Crystal  Space group  Case  Theory  Remark  Result
CuCa₂O₃  Immm, No. 71  -1% axial strain in the [100] direction  HSE06  -  density of states within about 0.2 eV of the Fermi level 0.087 states/eV per atom; energy relative to the unstrained cell 0.710 meV/atom; uniaxial stress, positive in tension -1.854 GPa
GaRh₂Ti  P4/mmm, No. 123  -  HSE06  -  density of states within about 0.2 eV of the Fermi level 0.354 states/eV per atom; mean Fermi velocity 5.919 10⁵ m/s
Zn₂AgPd  Fm3̄m, No. 225  -  HISS  -  density of states within about 0.2 eV of the Fermi level 0.249 states/eV per atom; mean Fermi velocity 14.22 10⁵ m/s; shear modulus (Hill average) 33.34 GPa; Young's modulus (Hill average) 91.66 GPa; elastic constant C11 134.5 GPa; elastic constant C12 115.5 GPa
ordered ScGa₀.₅Al₀.₅  Pmma, No. 51  -  AM05  -  density of states within about 0.2 eV of the Fermi level 0.453 states/eV per atom
Nb₂AlB₆  P6/mmm, No. 191  -  r2SCAN  -  density of states within about 0.2 eV of the Fermi level 0.236 states/eV per atom
MnCrTa₂  P4/mmm, No. 123  -  HISS  -  density of states within about 0.2 eV of the Fermi level 0.467 states/eV per atom; mean Fermi velocity 5.262 10⁵ m/s
GaCa₃O  Pm3̄m, No. 221  -  optB88-vdW  -  density of states within about 0.2 eV of the Fermi level 0.746 states/eV per atom
Zr4CN3  R-3m  +1.5% shear strain between [0001] and [1-100]  LDA  -  density of states within about 0.2 eV of the Fermi level 0.304 states/eV per atom
NiP  Cmcm, No. 63  -  AM05  doubtful: the average over energy may be far from the value at the Fermi level itself, and can even change the other way  density of states within about 0.2 eV of the Fermi level 0.431 states/eV per atom
AuTa₄  I4/m, No. 87  under biaxial strain of +2% in the (110) plane, other dimensions fixed  r2SCAN  -  density of states within about 0.2 eV of the Fermi level 0.861 states/eV per atom; energy relative to the unstrained cell 19.41 meV/atom; mean in-plane stress, positive in tension 8.258 GPa
L21 Mn₂VSi  -  pressurized to 7.5 GPa  r2SCAN+rVV10  -  density of states within about 0.2 eV of the Fermi level 0.741 states/eV per atom; mean Fermi velocity 2.694 10⁵ m/s
AlCa₂Si  Amm2, No. 38  -  r2SCAN  -  density of states within about 0.2 eV of the Fermi level 0.301 states/eV per atom; mean Fermi velocity 4.465 10⁵ m/s; Drude plasma energy (mean over directions) 2.573 eV; resistivity times mean free path, ρλ (mean over directions) 36.78 10⁻¹⁶ Ω m²
Al₄Co₂Mn  R3̄m, No. 166  -  r2SCAN+rVV10  not the ground state  density of states within about 0.2 eV of the Fermi level 0.363 states/eV per atom; spin polarisation near the Fermi level -28.10 %; largest spin moment on one atom 3.255 μB
Ti₅Mg  P6̄m2, No. 187  pressurized to 10 GPa  HSE06  -  density of states within about 0.2 eV of the Fermi level 0.490 states/eV per atom
TaRuAl  Imma  -  r2SCAN  -  density of states within about 0.2 eV of the Fermi level 1.016 states/eV per atom
ZnFr₂F₅  P4/mmm, No. 123  -2% axial strain in the [110] direction  HSE06  doubtful: the average over energy may be far from the value at the Fermi level itself, and can even change the other way  density of states within about 0.2 eV of the Fermi level 0.688 states/eV per atom
RhTiGe  P6̄2m, No. 189  -  LAK  -  density of states within about 0.2 eV of the Fermi level 0.768 states/eV per atom
B1 HfC  -  -  HSE06  -  density of states within about 0.2 eV of the Fermi level 0.096 states/eV per atom
MoV₅  P3̄m1, No. 164  ε_biax = -1.2% in the (0001) plane  r2SCAN+D3(BJ)-ATM  -  density of states within about 0.2 eV of the Fermi level 1.379 states/eV per atom; energy relative to the unstrained cell 2.055 meV/atom; mean in-plane stress, positive in tension -1.847 GPa
Sc2AgIn  P4/mmm  at 1 GPa  LDA  -  density of states within about 0.2 eV of the Fermi level 0.895 states/eV per atom; mean Fermi velocity 2.764 10⁵ m/s
Pd5AgS  P4/mmm  on the lattice of Pd5AgSe  PBEsol  doubtful  density of states within about 0.2 eV of the Fermi level 0.566 states/eV per atom
Li₈Cr  I4/mmm, No. 139  constrained to the CrAu₈ lattice  r2SCAN  -  density of states within about 0.2 eV of the Fermi level 0.296 states/eV per atom; spin polarisation near the Fermi level -23.99 %; largest spin moment on one atom 4.405 μB
Al₃AgZr₃Si₂  P6̄2m, No. 189  -  LDA  -  density of states within about 0.2 eV of the Fermi level 0.681 states/eV per atom
Sc₂NS  R3m, No. 160  -  HSE06  -  density of states within about 0.2 eV of the Fermi level 0.366 states/eV per atom; mean Fermi velocity 4.293 10⁵ m/s